Task: estimate the r²SCAN+rVV10 result for Pr-doped monoclinic Hf0.5Zr0.5O2 (P21/c) with Pr on 6.25% of cation sites and charge-compensating vacancies on 1.56% of O sites (zero pressure, one Hf15Zr15Pr2O63 SQS).
Answer: effective coordination number of O 3.4 and mean bond length of O 2.139 Å

Q: What does HSE06 hybrid DFT give for Zr on Al's site next to Zr on Al's site in wurtzite AlN in P63mc (charge +1, spin 1/2, about Cs symmetry, nucleus: Al with 4 N at 1.88 to 1.89 Å, 3.19 Å from the atom with the most spin, mean of 2 alike) (remark: the isotropic part lacks core polarization)?
A: The isotropic ²⁷Al hyperfine coupling a is 11.3 MHz and the axial ²⁷Al hyperfine coupling b (A∥ = a + 2b) is 0.66 MHz.

Q: What does HSE06 hybrid DFT give for Mg on Al's site next to interstitial H in alpha-Al2O3 in R-3c (net spin 2 μB at charge +2 and 1 μB at charge +1) (remark: it has rearranged away from the named sites; one charge is never the lowest (negative U); such barriers missed their lab check, and real ones can be far lower)?
A: The classical capture barrier from the configuration-coordinate curves (hole capture at charge +1) is 0.13 eV.

Q: What does DD-PBE0 on HSE06 geometries give for silicon-site aluminum adjacent to silicon-site aluminum (Al(Si)–Al(Si)) in beta-trisilicon tetranitride (charge -1, spin 1/2, about Cs symmetry, nucleus: N with 1 Si at 1.73 Å and 2 Al at 1.87 Å, with the most spin)?
A: The isotropic ¹⁴N hyperfine coupling a is 22.6 MHz, the axial ¹⁴N hyperfine coupling b (A∥ = a + 2b) is 36.7 MHz, the quadrupole coupling eQVzz/h of ¹⁴N is 5.06 MHz and the net spin on the atom (in its Voronoi cell) is 0.762 electrons.

Q: What does r2SCAN meta-GGA give for a substitutional boron dopant adjacent to a silicon self-interstitial (B(Si)–Si(i)) in elemental silicon-I (μ_tot(q = 0) = 1 μB, μ_tot(q = -1) = 0 μB) (remark: one charge is never the lowest (negative U))?
A: The mass-weighted displacement ΔQ between the charge states (0/-1) is 2.01 amu^½ Å and the largest displacement of an atom between the charge states (0/-1) is 0.24 Å.

Q: What does r²SCAN+rVV10//rev-vdW-DF2 give for the reaction CH2CN* → CHCN* + H* on Al/Ru-terminated RuAl(110) (remark: not checked against measurements; the slab's lower magnetic state isn't used)?
A: The reaction energy (each species adsorbed separately) is 0.13 eV.

Task: estimate the GGA-PBEsol result for randomly distributed substitutional F on Rh sites in elemental rhodium (Rh) in Fm-3m (defect-to-lattice-site ratio 12.0:100) (remark: the lattice partly rebuilt itself on relaxing).
Answer: density 11.5 g/cm³ and volume change from the perfect crystal with as many sites (uncertain by 0.5 points or more) -0.7 %

Task: estimate the HSE06 hybrid DFT result for oxygen-site nitrogen adjacent to an interstitial lithium atom (N(O)–Li(i)) in monoclinic hafnium(IV) oxide (charge -1, spin 1/2, on the O site with 4 Hf at a mean 2.20 Å, about C1 symmetry, nucleus: Hf with 7 O at 2.11 to 2.26 Å and 1 Li at 2.80 Å, with the most spin) (remark: hardly checked against measurements for such a metal; this charge is never the stable one; the orbital term is left out, and may be large; the isotropic part lacks core polarization).
Answer: principal ¹⁷⁷Hf hyperfine value (smallest in size) -9.19 MHz, principal ¹⁷⁷Hf hyperfine value (middle in size) -26.3 MHz and principal ¹⁷⁷Hf hyperfine value (largest in size) -32.7 MHz

Q: What does DD-RSH-CAM give for Li on Sb's site in rhombohedral Sb2Te3 in R-3m (remark: a further charge may be stable; this method missed its lab check)?
A: The highest stable charge is 0.00 e and the lowest stable charge is -2 e.

Q: What does r²SCAN+rVV10 on r²SCAN geometries give for an extra W atom in fluorosilicate glass (SiOF) with 7% F (charge +1, mean over cells) (remark: not checked against measurements; the glass is a bond-switching model; a lower path may be missing)?
A: The barrier to migrate 10 Å from its lowest site is 2.05 eV.

Task: estimate the CCSD(T)//ωB97X-D3(BJ) result for the exchange reaction SnCl2(g) + Al(C2H5)3(g) → Sn(C2H5)Cl(g) + Al(C2H5)2Cl(g) (remark: not checked against measurements).
Answer: reaction enthalpy at 298 K -27.9 kJ/mol

Q: What does LAK on r²SCAN geometries give for an O atom (bonded to 1 In and 2 Ga; 2.38 Å from the defect) at an O vacancy holding one H (charge -1; as H on metal; the missing O was bonded to 3 Ga; nearest metals Ga at 1.6 Å, Ga at 1.8 Å, Ga at 2.5 Å, Ga at 3.4 Å and Ga at 3.6 Å) in amorphous In-Ga oxide (In:Ga = 1:5) (remark: such values missed their lab check; a learned potential made the glass; metals trap two of the electrons, and in HSE06 such forms are almost never as stable as charge +1; the sign means little, as η is near 1)?
A: The quadrupole coupling C_Q of ¹⁷O is 4.36 MHz.

Task: estimate the GGA-PBEsol result for an ordered alloy with Ag on 1 of 16 Mo sites in Mo in Im-3m (neutral Mo15Ag cell of symmetry Pm-3m, in tension along [100], other stresses relaxed) (remark: not checked against measurements; earlier instabilities weren't tested).
Answer: ideal tensile strength (first peak of the true stress) 21.9 GPa, engineering tensile strain at the peak stress 11.2 % and change in the ideal tensile strength from the pure host's -27.4 %

Task: estimate the PBE0-D3(BJ) on r²SCAN+rVV10 geometries result for the reaction Al-O + HBr → Al-Br + H-O of one molecule with one Al-O bond in amorphous Al3O3N (at one 1.79 Å bond picked as typical, with the attacked Al bonded to 2 O and 2 N, and the leaving O to 3 Al at angles of 119° and 139° to the bond) (remark: a learned potential made the glass).
Answer: theoretical gap of the cell at Γ (before the molecule comes) 5.47 eV

Task: estimate the r²SCAN ΔSCF result for the nearest metal to an H on metal at an O vacancy holding one H (charge -1; with two electrons trapped on metals) in a-In–Ga–Zn–O with cation ratio In:Ga:Zn = 3:1:1 (remark: not checked against measurements; a learned potential made the glass; most sites may ionize in a larger cell; some sites aren't minima in HSE06; some sites include a lasting rearrangement of the glass; most sites are probably less stable than at charge +1).
Answer: scatter (1σ) of the core-level Zn 2p binding-energy shift (over 14 sites where that is Zn) 0.28 eV

Q: What does HSE06 hybrid DFT give for carbon-site fluorine adjacent to silicon-site gallium (F(C)–Ga(Si)) in 4H-carborundum (4H polytype, charge +1, spin 1/2, on the hexagonal site of Si and the quasi-cubic site of C, about C1 symmetry, nucleus: Si with 3 C at 1.85 to 1.86 Å, with the most spin) (remark: this charge is never the stable one; the isotropic part lacks core polarization)?
A: The principal ²⁹Si hyperfine value (smallest in size) is -197 MHz, the principal ²⁹Si hyperfine value (middle in size) is -198 MHz and the principal ²⁹Si hyperfine value (largest in size) is -364 MHz.

Q: What does HISS + transition-state theory with r²SCAN prefactors give for oxygen interstitial defect in a-In-Zn-O, In/Zn = 2/1 (averaged over sites) (remark: a learned potential made the glass; not checked against measurements; it may sooner change its charge at most sites; a lower hop is often missed)?
A: The log10 of the lowest-barrier hop's rate per second (charge -2, the spare oxide ion moves on, at 100 °C) is -0.4, the log10 of the lowest-barrier hop's rate per second (charge -2, the spare oxide ion moves on, at 250 °C) is 3.4 and the log10 of the lowest-barrier hop's rate per second (charge -2, the spare oxide ion moves on, at 400 °C) is 5.6.

Q: What does GGA-PBEsol give for randomly distributed substitutional Ru on Ni sites in nickel monosilicide (NiSi) in Pnma (24% of Ni sites, equivalent to 12.0 per 100 total lattice sites) (remark: a cell changed shape, which a film might not allow)?
A: The root-mean-square displacement of the atoms from their lattice sites is 0.11 Å and the largest principal strain against the perfect crystal at equal volume (in any cell, uncertain by up to 2 points) is 7.9 %.

Task: estimate the PBE0-D3(BJ)//ωB97X-D3(BJ) result for the gas-phase dissociation RhCp(CO)(thf) → Rh(CO)(thf) + Cp (thf: tetrahydrofuran) (remark: not checked against measurements).
Answer: bond dissociation energy at 0 K 2.83 eV

Q: What does HSE06 on r²SCAN geometries give for an O atom (bonded to 3 Ga; 3.71 Å from the defect) at interstitial H (charge -1; as a hydroxyl; nearest metals Ga at 2.5 Å, In at 2.7 Å, Ga at 2.8 Å, Ga at 3.0 Å and In at 3.1 Å) in a-In-Ga-O (cation ratio In:Ga = 1:2) (remark: such values missed their lab check; a learned potential made the glass; metals trap two of the electrons, and in HSE06 such forms are almost never as stable as charge +1)?
A: The quadrupole coupling C_Q of ¹⁷O is 6.08 MHz.

Q: What does r2SCAN meta-GGA give for Be migration by the vacancy mechanism in TiSi2 in Cmcm (on Si's site, paired with a vacancy of Si, axes a < c < b)?
A: The Bader charge of Be (in the lowest state) is 0.93 e, the magnetic moment of Be (in the lowest state) is 0 μB, the relaxation volume (in the lowest state) is -6.3 Å³, the shortest Be-Si distance (in the lowest state) is 2.23 Å and the shortest Be-Ti distance (in the lowest state) is 2.58 Å.

Task: estimate the rev-vdW-DF2 result for a 4-layer GaS stack in AbbA BccB CaaC AccA stacking order (stacking listed bottom to top, anions in uppercase) (remark: not checked against measurements).
Answer: spacing between the facing atomic planes of layers 1 and 2 (from the bottom) 3.131 Å, spacing between the facing atomic planes of layers 2 and 3 (from the bottom) 3.125 Å and spacing between the facing atomic planes of layers 3 and 4 (from the bottom) 3.163 Å

Task: estimate the r2SCAN meta-GGA result for an O atom (neighbours Zn at 1.87 Å (which has 3 O), Zn at 1.99 Å (4 O), Zn at 2.00 Å (4 O), Zn at 2.03 Å (4 O); 2.8 Å from the defect) at an O vacancy (charge +2; the missing O was bonded to 1 In and 3 Zn; nearest metals Zn at 1.6 Å, Zn at 2.2 Å, Zn at 2.2 Å, In at 3.2 Å and In at 3.3 Å) in a-In-Zn-O (cation ratio In:Zn = 1:2) (remark: such values missed their lab check; a learned potential made the glass; includes a lasting rearrangement of the glass).
Answer: quadrupole coupling C_Q of ¹⁷O 2.30 MHz and field-gradient asymmetry η 0.21

Task: estimate the rev-vdW-DF2 result for RhF6 on Al/Rh-terminated RhAl(110) with 15.8 preadsorbed Rh atoms per nm² (in-plane cell area 1.01 nm²) (remark: this method missed its lab check on clean surfaces; the surface itself rearranges; the program warned about an electronic state).
Answer: adsorption energy (negative if bound) -4.22 eV

Task: estimate the rev-vdW-DF2 result for the band of the bend of OH bonded to Hf and Si (one mode per cell) at the reacting site before the step O-HfCl3* + tBuOH → O-HfCl2(OtBu)* + HCl (earlier: HfCl4 binds at O-H and loses Cl as HCl) on α-cristobalite SiO2(101) slab bearing 4.9 single silanols (≡Si-OH) per square nanometer of surface (in-plane cell area of 1.6 nm²) (remark: such values missed their lab check in r2SCAN+rVV10).
Answer: harmonic wavenumber 1118 cm-1

Q: What does r²SCAN+rVV10 give for the etch step *Mo + *NH2 + HF(g) → *Mo-F + NH3(g) (HF turning NH2 into NH3; once the site has reacted with 2 HF) on pristine β-Mo2N(001) (surface area of 1.44 nm² per cell) (remark: its electronic state is in doubt; r2SCAN+rVV10's magnetism here may be an artefact; the surface is metastable, as it has a lower form)?
A: The length of the new Mo-F bond in the product is 2.19 Å.

Task: estimate the LC-ωPBE-D3(BJ)/SMD//B3LYP-D4 result for the aqueous cleavage of the Ti-N bond of Ti(OOH)(OH)2-NHTi(OH)3 (a cluster model of titanium nitride in peroxide) by acid hydrolysis with H3O⁺ (3 additional explicit water molecules, 1 M etchant, hydrolysis) (remark: this method missed its lab check; the change with temperature is unreliable; the metal has fewer neighbors than in many solids, so may react far more easily than its film; the metal may hold too few waters; ωB97M-V's barriers on metals are below measured ones; forms with a further bridge, which can be much lower, were left out).
Answer: log10 of the Eyring rate per bond in s⁻¹ (80 °C, 1 mol/L of etchant) 8.1 and log10 of the Eyring rate per bond in s⁻¹ (160 °C, 1 mol/L of etchant) 9.1

Task: estimate the r2SCAN meta-GGA result for an In atom (neighbours O at 2.16, 2.20, 2.23, 2.27 and 2.29 Å; H at 1.84 Å; nearest metal Ga at 3.13 Å; 1.84 Å from the defect) at interstitial H (charge -1; as H on metal; nearest metals In at 1.8 Å, In at 1.9 Å, Ga at 2.9 Å, Ga at 3.0 Å and Ga at 3.1 Å) in a-In–Ga–Zn–O with cation ratio In:Ga:Zn = 3:2:1 (remark: not checked against measurements; a learned potential made the glass; usually not the lowest form at this charge; includes a lasting rearrangement of the glass; without the cell's charged background, about 0.2 eV higher per unit of positive charge; with the core hole its sign may differ).
Answer: initial-state In 1s binding-energy shift (relative to its element's mean in the defect-free film) 0.41 eV and initial-state In 1s binding-energy shift (relative to the same atom without the defect) 0.07 eV

Q: What does GGA-PBEsol give for a substrate-free layer, 0.52 nm thick, parallel to the (100) plane of nickel (Ni) in Fm-3m (number of atomic layers: 3, T: 300 K, transport axis: [011]) (remark: not checked against measurements)?
A: The ballistic conductance per width is 12.1 G₀/nm, the ballistic conductance per cross-sectional area is 1.80 ×10¹⁵ S/m², the ratio to the bulk's ballistic conductance per area is 0.946, the ratio to the bulk's conductivity (at the same constant relaxation time) is 0.964 and the share of the ballistic conductance in the majority spin channel is 32 %.

Q: What does rev-vdW-DF2 give for the reaction TaI* → Ta* + I* on Al-terminated Al3Ta(110) precovered with 17.2 Al per nm² (1.4 nm² cell) (remark: this method puts whole depositions too far uphill; the surface itself rearranges; an adsorbed state may be short-lived)?
A: The reaction energy (each species adsorbed separately) is 0.77 eV.

Task: estimate the HSE06 on r²SCAN geometries result for rutile GeO2 (P42/mnm) containing 2.2×10²¹ cm⁻³ substitutional Ti on Ge sites (6.25% site fraction) (neutral dopants on a regular lattice, r2SCAN cell of the dopant-free crystal, SOC off) (remark: not checked against measurements).
Answer: dopant scattering potential for electrons (rms matrix element times cell volume, between states 0.90 Å⁻¹ apart and 1.89 eV from the band edge) 43 eV Å³

Task: estimate the binary-encounter-Bethe (BEB) theory on Hartree-Fock orbitals with an ωB97M-V threshold result for gaseous Co(CO)(NO)(PMe3) (name: carbonyl(nitrosyl)(trimethylphosphine)cobalt) (remark: not checked against measurements; its ionization threshold is unsure; spin-contaminated).
Answer: electron-impact ionization rate coefficient (Maxwellian electrons, kT = 2 eV) 7e-16 m³/s, electron-impact ionization rate coefficient (Maxwellian electrons, kT = 3 eV) 4e-15 m³/s, electron-impact ionization rate coefficient (Maxwellian electrons, kT = 5 eV) 2.2e-14 m³/s and electron-impact ionization rate coefficient (Maxwellian electrons, kT = 10 eV) 1.2e-13 m³/s